DFT results

When Rb4CsH5 (space group R-3m) is calculated with optB88-vdW, the second-order elastic constant C33 is 25.17 GPa, the second-order elastic constant C44 is 9.82 GPa, the ν (Hill average) is 0.284, the longitudinal sound speed in the polycrystalline material is 2.991 km s⁻¹, the speed of sound (shear waves, polycrystal) is 1.643 km s⁻¹ and the Debye characteristic temperature from elastic data is 184.4 K.

We ran r²SCAN on InAl5AsSb5 (space group P3m1) and found that its V/N is 29.3 Å3/atom.